{"formula": "Ra2MgF6", "sg": "I4/mmm", "xc": "r2SCAN0", "magnetic moment [μ_B/atom]": 0.00}
{"formula": "Ni3O4", "sg": "Fd-3m", "xc": "r2SCAN+U", "magnetic moment [μ_B/atom]": 0.00}
{"formula": "rhombohedral BF7OS", "sg": "R3m", "xc": "r2SCAN+D4", "magnetic moment [μ_B/atom]": 0.00}
{"formula": "monoclinic AsBO6Ti", "sg": "C2", "xc": "HSE06", "magnetic moment [μ_B/atom]": 0.00}
{"formula": "monoclinic FeLaMoO6", "sg": "P2_1/m", "xc": "r2SCAN+U", "magnetic moment [μ_B/atom]": 0.00}
{"formula": "tetragonal AlGe3LaRu4", "sg": "I4mm", "xc": "r2SCAN", "magnetic moment [μ_B/atom]": 0.00}
{"formula": "cubic BaPt", "sg": "Fm-3m", "xc": "PBE", "magnetic moment [μ_B/atom]": 0.00}
{"formula": "orthorhombic LiMnO4V", "sg": "I2_12_12_1", "xc": "r2SCAN+U", "magnetic moment [μ_B/atom]": 0.00}